{"compound": "MgZn2Se3", "space_group": "Immm", "method": "PBEsol", "length of lattice vector a [angstrom]": 3.769, "b-axis lattice constant [angstrom]": 5.345, "cell parameter along the c axis [angstrom]": 11.32, "density [g/cc]": 5.708, "nearest-neighbor distance averaged over all atoms [angstrom]": 2.634}
{"compound": "Li2PNbS6", "space_group": "R3", "system": "uniaxial strain ∥ [1-100]: +2%", "method": "PBE+D3(BJ)", "energy difference ΔE with respect to the unstrained lattice [meV/atom]": 1.095, "uniaxial stress (tension positive) [GPa]": 1.011}
{"compound": "Ga4SiO8", "space_group": "C2/m", "system": "under 1.5 GPa", "method": "vdW-DF-C09", "effective mass of electrons [m_e]": 0.28}
{"compound": "Ba2Si3", "space_group": "Imm2", "method": "PBEsol", "E_f [eV/atom]": -0.32}